Simulation summary

HfO3 [#63], (010) plane strained biaxially by +1% / HSE06+D3(BJ) / threshold energy for strong absorption (10 per micrometer): 7.973 eV / reflectivity R(λ = 589 nm): 9.575 % / n(589 nm): 1.896 / extinction coefficient κ (λ = 589 nm): 0.000 / n(193 nm): 2.186 / extinction coefficient κ (λ = 193 nm): 0.024
Ba2CuInO3S [#129], shear strain of +4.5% between the [110] and [001] directions / r2SCAN meta-GGA / threshold energy for strong absorption (10 per micrometer): 2.931 eV / reflectivity R(λ = 589 nm): 17.54 % / n(589 nm): 2.430 / extinction coefficient κ (λ = 589 nm): 0.149 / n(193 nm): 2.560 / extinction coefficient κ (λ = 193 nm): 1.032